{"formula": "GaDy₃Te₂", "sg": "C2/m, no. 12", "case": "temperature: 300", "xc": "Boltzmann equation in r2SCAN", "remark": "without scattering by electrons; metallic, and in good metals electrons carry most of the heat; the lattice part leaves out scattering by electrons, so may be too high", "BTE-calculated mean phonon thermal conductivity κ_ph at 300 K using the r²SCAN functional [W/mK]": 7.93, "smallest principal value of the lattice thermal conductivity tensor at 300 K from the Boltzmann transport equation with r²SCAN [W/mK]": 7.38, "lattice thermal conductivity anisotropy ratio κ_max/κ_min at 300 K (BTE, r2SCAN)": 1.18}
{"formula": "SnZrO₄", "sg": "P2/c, no. 13", "case": "temperature: 300", "xc": "Boltzmann equation in r2SCAN", "BTE-calculated mean phonon thermal conductivity κ_ph at 300 K using the r²SCAN functional [W/mK]": 12.71, "smallest principal value of the lattice thermal conductivity tensor at 300 K from the Boltzmann transport equation with r²SCAN [W/mK]": 10.44, "lattice thermal conductivity anisotropy ratio κ_max/κ_min at 300 K (BTE, r2SCAN)": 1.39, "mean relative spectral width of the phonon modes at 300 K from Boltzmann transport theory at the r²SCAN level [%]": 1.34, "Wigner coherence term as a fraction of the total lattice thermal conductivity at 300 K (r2SCAN, Boltzmann transport) [%]": 2.99}
{"formula": "Cd₃Se₂S", "sg": "Cc, no. 9", "xc": "Boltzmann equation in r2SCAN", "BTE-calculated mean phonon thermal conductivity κ_ph at 300 K using the r²SCAN functional [W/mK]": 6.70, "smallest principal value of the lattice thermal conductivity tensor at 300 K from the Boltzmann transport equation with r²SCAN [W/mK]": 6.29, "lattice thermal conductivity anisotropy ratio κ_max/κ_min at 300 K (BTE, r2SCAN)": 1.12, "mean relative spectral width of the phonon modes at 300 K from Boltzmann transport theory at the r²SCAN level [%]": 2.54}
{"formula": "Nb₃InO₉", "sg": "Cc, no. 9", "case": "temperature: 300", "xc": "Boltzmann equation in r2SCAN", "BTE-calculated mean phonon thermal conductivity κ_ph at 300 K using the r²SCAN functional [W/mK]": 4.11, "lowest directional κ_L at 300 K (r2SCAN) [W/mK]": 3.47, "lattice thermal conductivity anisotropy ratio κ_max/κ_min at 300 K (BTE, r2SCAN)": 1.35, "mean relative spectral width of the phonon modes at 300 K from Boltzmann transport theory at the r²SCAN level [%]": 2.22, "Wigner coherence term as a fraction of the total lattice thermal conductivity at 300 K (r2SCAN, Boltzmann transport) [%]": 13.82}
{"formula": "AlSr₃O₄F", "sg": "I4/mcm, no. 140", "case": "temperature: 300", "xc": "Boltzmann equation in r2SCAN+rVV10", "BTE-calculated mean phonon thermal conductivity κ_ph at 300 K using the r²SCAN functional [W/mK]": 2.34, "smallest principal value of the lattice thermal conductivity tensor at 300 K from the Boltzmann transport equation with r²SCAN [W/mK]": 2.26, "lattice thermal conductivity anisotropy ratio κ_max/κ_min at 300 K (BTE, r2SCAN)": 1.05, "mean relative spectral width of the phonon modes at 300 K from Boltzmann transport theory at the r²SCAN level [%]": 4.40, "Wigner coherence term as a fraction of the total lattice thermal conductivity at 300 K (r2SCAN, Boltzmann transport) [%]": 19.90}
{"formula": "SnZnAg₂Te₄", "sg": "I-4, no. 82", "xc": "Boltzmann equation in r2SCAN", "BTE-calculated mean phonon thermal conductivity κ_ph at 300 K using the r²SCAN functional [W/mK]": 1.72, "smallest principal value of the lattice thermal conductivity tensor at 300 K from the Boltzmann transport equation with r²SCAN [W/mK]": 1.70, "lattice thermal conductivity anisotropy ratio κ_max/κ_min at 300 K (BTE, r2SCAN)": 1.02, "mean relative spectral width of the phonon modes at 300 K from Boltzmann transport theory at the r²SCAN level [%]": 3.87, "Wigner coherence term as a fraction of the total lattice thermal conductivity at 300 K (r2SCAN, Boltzmann transport) [%]": 4.63}
{"formula": "SnHf₃O₈", "sg": "P1, no. 1", "case": "temperature: 300", "xc": "Boltzmann equation in r2SCAN", "BTE-calculated mean phonon thermal conductivity κ_ph at 300 K using the r²SCAN functional [W/mK]": 6.88, "lowest directional κ_L at 300 K (r2SCAN) [W/mK]": 5.84, "lattice thermal conductivity anisotropy ratio κ_max/κ_min at 300 K (BTE, r2SCAN)": 1.31, "mean relative spectral width of the phonon modes at 300 K from Boltzmann transport theory at the r²SCAN level [%]": 1.72, "Wigner coherence term as a fraction of the total lattice thermal conductivity at 300 K (r2SCAN, Boltzmann transport) [%]": 4.71}
{"formula": "AlMg₂AgSe₄", "sg": "I-42m, no. 121", "xc": "Boltzmann equation in r2SCAN", "BTE-calculated mean phonon thermal conductivity κ_ph at 300 K using the r²SCAN functional [W/mK]": 2.72, "smallest principal value of the lattice thermal conductivity tensor at 300 K from the Boltzmann transport equation with r²SCAN [W/mK]": 2.67, "lattice thermal conductivity anisotropy ratio κ_max/κ_min at 300 K (BTE, r2SCAN)": 1.03, "mean relative spectral width of the phonon modes at 300 K from Boltzmann transport theory at the r²SCAN level [%]": 1.98, "Wigner coherence term as a fraction of the total lattice thermal conductivity at 300 K (r2SCAN, Boltzmann transport) [%]": 3.71}
{"formula": "chalcopyrite ZnSiP₂", "case": "temperature: 300, grain: 1", "xc": "Boltzmann equation in r2SCAN+rVV10", "BTE-calculated mean phonon thermal conductivity κ_ph at 300 K using the r²SCAN functional [W/mK]": 28.75, "smallest principal value of the lattice thermal conductivity tensor at 300 K from the Boltzmann transport equation with r²SCAN [W/mK]": 28.66, "lattice thermal conductivity anisotropy ratio κ_max/κ_min at 300 K (BTE, r2SCAN)": 1.00, "mean relative spectral width of the phonon modes at 300 K from Boltzmann transport theory at the r²SCAN level [%]": 0.63, "Wigner coherence term as a fraction of the total lattice thermal conductivity at 300 K (r2SCAN, Boltzmann transport) [%]": 0.55, "average lattice thermal conductivity at 300 K for a grain size of 1 nm (BTE, r2SCAN) [W/mK]": 0.673}
{"formula": "SnGa₄Sb₂Se", "sg": "I-42m, no. 121", "case": "temperature: 300, grain: 1", "xc": "Boltzmann equation in r2SCAN+rVV10", "BTE-calculated mean phonon thermal conductivity κ_ph at 300 K using the r²SCAN functional [W/mK]": 11.02, "smallest principal value of the lattice thermal conductivity tensor at 300 K from the Boltzmann transport equation with r²SCAN [W/mK]": 9.66, "lattice thermal conductivity anisotropy ratio κ_max/κ_min at 300 K (BTE, r2SCAN)": 1.21, "mean relative spectral width of the phonon modes at 300 K from Boltzmann transport theory at the r²SCAN level [%]": 0.77, "Wigner coherence term as a fraction of the total lattice thermal conductivity at 300 K (r2SCAN, Boltzmann transport) [%]": 0.87, "average lattice thermal conductivity at 300 K for a grain size of 1 nm (BTE, r2SCAN) [W/mK]": 0.461}
{"formula": "GaZnAgS₃", "sg": "I-42d, no. 122", "case": "temperature: 300", "xc": "Boltzmann equation in r2SCAN", "BTE-calculated mean phonon thermal conductivity κ_ph at 300 K using the r²SCAN functional [W/mK]": 2.10, "lowest directional κ_L at 300 K (r2SCAN) [W/mK]": 2.06, "r2SCAN anisotropy ratio (max/min) of the lattice thermal conductivity κ_L at 300 K": 1.03, "mode-averaged phonon linewidth normalized by frequency at 300 K with the r2SCAN meta-GGA [%]": 2.1, "Wigner coherence term as a fraction of the total lattice thermal conductivity at 300 K (r2SCAN, Boltzmann transport) [%]": 9.73}
{"formula": "InAsSe", "sg": "Pnma, no. 62", "case": "temperature: 300", "xc": "Boltzmann equation in r2SCAN+rVV10", "BTE-calculated mean phonon thermal conductivity κ_ph at 300 K using the r²SCAN functional [W/mK]": 4.57, "smallest principal value of the lattice thermal conductivity tensor at 300 K from the Boltzmann transport equation with r²SCAN [W/mK]": 1.72, "lattice thermal conductivity anisotropy ratio κ_max/κ_min at 300 K (BTE, r2SCAN)": 5.64, "average frequency-normalised phonon broadening at 300 K from r2SCAN including dispersion interactions [%]": 1.0, "wave-like tunneling fraction of the lattice thermal conductivity at 300 K from r2SCAN with van der Waals corrections [%]": 1.34}
{"formula": "ZrPbO₄", "sg": "P2/c, no. 13", "case": "temperature: 300, grain: 20", "xc": "Boltzmann equation in r2SCAN", "BTE-calculated mean phonon thermal conductivity κ_ph at 300 K using the r²SCAN functional [W/mK]": 8.82, "smallest principal value of the lattice thermal conductivity tensor at 300 K from the Boltzmann transport equation with r²SCAN [W/mK]": 6.84, "lattice thermal conductivity anisotropy ratio κ_max/κ_min at 300 K (BTE, r2SCAN)": 1.50, "mean relative spectral width of the phonon modes at 300 K from Boltzmann transport theory at the r²SCAN level [%]": 1.74, "Wigner coherence term as a fraction of the total lattice thermal conductivity at 300 K (r2SCAN, Boltzmann transport) [%]": 4.10, "r²SCAN κ_l,avg at T = 300 K and grain size d = 20 nm [W/mK]": 3.59}
{"formula": "PtY₂Se", "sg": "P6₃/mmc, no. 194", "case": "temperature: 300", "xc": "Boltzmann equation in r2SCAN", "remark": "without scattering by electrons; metallic, and in good metals electrons carry most of the heat; the lattice part leaves out scattering by electrons, so may be too high", "BTE-calculated mean phonon thermal conductivity κ_ph at 300 K using the r²SCAN functional [W/mK]": 3.94, "smallest principal value of the lattice thermal conductivity tensor at 300 K from the Boltzmann transport equation with r²SCAN [W/mK]": 3.80, "lattice thermal conductivity anisotropy ratio κ_max/κ_min at 300 K (BTE, r2SCAN)": 1.11}
{"formula": "Ca3Al2O6", "sg": "R3c", "case": "temperature: 300", "xc": "Boltzmann equation in r2SCAN", "BTE-calculated mean phonon thermal conductivity κ_ph at 300 K using the r²SCAN functional [W/mK]": 1.60, "lowest directional κ_L at 300 K (r2SCAN) [W/mK]": 1.59, "r2SCAN anisotropy ratio (max/min) of the lattice thermal conductivity κ_L at 300 K": 1.03, "mode-averaged phonon linewidth normalized by frequency at 300 K with the r2SCAN meta-GGA [%]": 4.4, "Wigner coherence term as a fraction of the total lattice thermal conductivity at 300 K (r2SCAN, Boltzmann transport) [%]": 62.55}
{"formula": "Ta₂Zn₃O₈", "sg": "C2/c, no. 15", "case": "temperature: 300, grain: 1", "xc": "Boltzmann equation in r2SCAN", "BTE-calculated mean phonon thermal conductivity κ_ph at 300 K using the r²SCAN functional [W/mK]": 5.58, "smallest principal value of the lattice thermal conductivity tensor at 300 K from the Boltzmann transport equation with r²SCAN [W/mK]": 4.99, "lattice thermal conductivity anisotropy ratio κ_max/κ_min at 300 K (BTE, r2SCAN)": 1.28, "mean relative spectral width of the phonon modes at 300 K from Boltzmann transport theory at the r²SCAN level [%]": 2.09, "Wigner coherence term as a fraction of the total lattice thermal conductivity at 300 K (r2SCAN, Boltzmann transport) [%]": 7.01, "average lattice thermal conductivity at 300 K for a grain size of 1 nm (BTE, r2SCAN) [W/mK]": 0.841}